Computed values

At the r2SCAN meta-GGA level, EuMg3Ge3 (Cmcm) shows a density of electronic states at ε_F of 0.18 per eV per atom.
At the HSE06 hybrid DFT level, Cs2Pb3 (C2/c) shows a calculated E_g of 0.2 eV.
According to r²SCAN+rVV10, Ba2AgP (R-3m) has a ΔE_hull of 129 meV/atom, a cohesive energy of the solid of 3.55 eV/atom and a density ρ of 4.55 g/cc.
According to r2SCAN meta-GGA, La3ZrIn12 (P4/mmm) has a partial DOS of La 5d states at E_F per eV and La atom of 0.51, a partial DOS of La 4f states at E_F per eV and La atom of 0.12, a partial DOS of Zr 4d states at E_F per eV and Zr atom of 0.85, a partial DOS of In 5s states at E_F per eV and In atom of 0.089 and a partial DOS of In 5p states at E_F per eV and In atom of 0.25.
At the HSE06 hybrid DFT level, Rb2Y2US6 (C2/m) shows a calculated E_g (direct) of 2.85 eV.
According to r²SCAN+rVV10, CaY2Se4 (Pnma) has an energy separation between the two highest valence bands of 0.16 eV.
At the r²SCAN+U level, Zn2Cr2O7 (Cm) shows a number of electrons in occupied 3d states per Zn atom of 9.9, a Zn 3d-band center vs. VBM (occupied states) of -5.45 eV, a number of electrons in occupied 3d states per Cr atom of 3.9, a Cr 3d-band center vs. VBM (occupied states) of -4.73 eV, a number of electrons in occupied 2p states per O atom of 4.9 and an O 2p-band center vs. VBM (occupied states) of -4.07 eV.
At the r2SCAN meta-GGA level, Ba2LaCu3O6 (P4/mmm) shows a Pugh's ratio B/G of 2.27, a longitudinal sound velocity v_L of 5.03 km s⁻¹, a transverse elastic wave velocity v_t of 2.65 km s⁻¹, a mean sound velocity v_m of 2.96 km s⁻¹, a characteristic Debye temperature Θ of 356 K and a κ_L,min of 0.94 W/m·K.
According to r²SCAN+rVV10 shifted to the HSE06 gap, Tl3OBr (P63/mmc) has a calculated E_onset − E_g of 0.01 eV, a direct absorption edge (α = 10 μm⁻¹) of 2.52 eV, an absorption coefficient at 589 nm from direct transitions of 4.4 per μm and a limiting efficiency of a 0.5-micrometre-thick solar cell based on the direct absorption spectrum of 25.4 %.
According to r2SCAN meta-GGA, nickel polonide (P63/mmc) (remark: metallic, and in good metals electrons carry most of the heat) has an electronic thermal conductivity from the Wiedemann–Franz law at 300 K of 53 W/m·K, a Pugh's ratio B/G of 2.89, a longitudinal sound velocity v_L of 3.56 km s⁻¹, a transverse elastic wave velocity v_t of 1.73 km s⁻¹, a mean sound velocity v_m of 1.95 km s⁻¹, a characteristic Debye temperature Θ of 213 K and a κ_L,min of 0.53 W/m·K.
At the r2SCAN meta-GGA level, Ir2PtZn4 (Cmmm) shows an energy width ΔE of the hyperbolic window of 0.00 eV and an absorptive part ε_2 of the interband dielectric function averaged from 800 to 2500 nm of 34.
At the r²SCAN shifted to the HSE06 gap level, NaZnAsO4·2H2O (P-1) shows a refractive index n (λ → ∞) of 1.61, an optical dielectric constant of 2.58, a RI at 589 nm of 1.62, a Δn (long-wavelength limit) of 0.038, a birefringence at 589 nm of 0.039 and an Abbe no. of 50.
At the r²SCAN+rVV10 level, GeAs4Se8 (F-43m) shows a Pugh's ratio B/G of 6.33, a longitudinal sound velocity v_L of 3.10 km s⁻¹, a transverse elastic wave velocity v_t of 1.12 km s⁻¹, a mean sound velocity v_m of 1.27 km s⁻¹, a characteristic Debye temperature Θ of 129 K and a κ_L,min of 0.34 W/m·K.
At the r2SCAN meta-GGA level, La7Ge3 (P63mc) shows a shear modulus G of 23.1 GPa, an elastic modulus (E) of 58.8 GPa, a Poisson's coefficient ν of 0.27, a density ρ of 6.14 g/cc, a B of 41.3 GPa and an A_U of 0.21.
At the r2SCAN meta-GGA level, TlSr2RuO6 (C2/m) shows a ΔE_hull of 16 meV/atom, a cohesive energy of the solid of 4.82 eV/atom, a density ρ of 7.02 g/cc and a formation energy with SOC of -1.910 eV/atom.
According to r2SCAN meta-GGA, Ti2MnCu (P4/mmm) has a saturation magnetic polarisation J_s of 0.025 T and a P(E_F) of -46 %.